a single Ag adatom at a B step (with a triangular microfacet) of Zn(0001) by transition-state theory on r2SCAN+rVV10 (remark: this method missed its lab check on barriers; only a scale, as the barrier is under 3 kT) => single-path rate of terrace migration by hopping at 25 °C 8.2e+11 s⁻¹, single-path rate of terrace migration by hopping at 100 °C 8.9e+11 s⁻¹, single-path rate of terrace migration by hopping at 250 °C 9.8e+11 s⁻¹, single-path rate of terrace migration by hopping at 400 °C 1e+12 s⁻¹
lone Ni adatom at a square-microfaceted A step on Ti(0001) by transition-state theory on r2SCAN+rVV10 with PBEsol's prefactor (remark: this method missed its lab check on barriers; only a scale, as the barrier is under 3 kT) => single-path rate of terrace migration by hopping at 250 °C 2.6e+11 s⁻¹, single-path rate of terrace migration by hopping at 400 °C 4.4e+11 s⁻¹
a single Sb adatom at an A step (with a square microfacet) of Rh(111) by transition-state theory on PBEsol (remark: the same calculation in r2SCAN+rVV10 missed its lab check on barriers) => single-path rate of terrace migration by hopping at 25 °C 4.8e+08 s⁻¹, single-path rate of terrace migration by hopping at 100 °C 2.5e+09 s⁻¹, single-path rate of terrace migration by hopping at 250 °C 1.7e+10 s⁻¹, single-path rate of terrace migration by hopping at 400 °C 4.9e+10 s⁻¹
single Cr adatom at a densely packed step edge of W(110) by transition-state theory on RPBE with r2SCAN+rVV10's prefactor (remark: the same calculation in r2SCAN+rVV10 missed its lab check on barriers; functionals disagree on its spin) => single-path rate of terrace migration by hopping at 25 °C 71000 s⁻¹, single-path rate of terrace migration by hopping at 100 °C 2.4e+06 s⁻¹, single-path rate of terrace migration by hopping at 250 °C 1.3e+08 s⁻¹, single-path rate of terrace migration by hopping at 400 °C 1.2e+09 s⁻¹
lone Cu adatom on stepped Pd(111) at the B step (triangular microfacet) by transition-state theory on r2SCAN+rVV10 with PBEsol's prefactor (remark: this method missed its lab check on barriers; the slab's magnetism may be an artefact; only a scale, as the barrier is under 3 kT) => single-path rate of terrace migration by hopping at 250 °C 1.7e+11 s⁻¹, single-path rate of terrace migration by hopping at 400 °C 3e+11 s⁻¹
lone Al adatom on stepped Au(111) at the B step (triangular microfacet) by transition-state theory on RPBE with r2SCAN+rVV10's prefactor (remark: the same calculation in r2SCAN+rVV10 missed its lab check on barriers; the adatom is metastable, as it's lower once it enters or rearranges the surface; only a scale, as the barrier is under 3 kT) => single-path rate of terrace migration by hopping at 25 °C 2.1e+12 s⁻¹, single-path rate of terrace migration by hopping at 100 °C 2.3e+12 s⁻¹, single-path rate of terrace migration by hopping at 250 °C 2.6e+12 s⁻¹, single-path rate of terrace migration by hopping at 400 °C 2.8e+12 s⁻¹
lone Bi adatom at a square-microfaceted A step on Cu(111) by transition-state theory on RPBE with r2SCAN+rVV10's prefactor (remark: the same calculation in r2SCAN+rVV10 missed its lab check on barriers; only a scale, as the barrier is under 3 kT) => single-path rate of terrace migration by hopping at 25 °C 2.2e+11 s⁻¹, single-path rate of terrace migration by hopping at 100 °C 3.1e+11 s⁻¹, single-path rate of terrace migration by hopping at 250 °C 4.4e+11 s⁻¹, single-path rate of terrace migration by hopping at 400 °C 5.4e+11 s⁻¹